Calculated properties

1. beta-zirconium monosilicide: HISS theoretical Eg 0.0 eV; vs observed: ZrSi (phase not stated): band gap 0 eV (metallic, no gap)
2. LiLa2AuO2Se2 (P-4m2): RS-DDH theoretical Eg 2.3 eV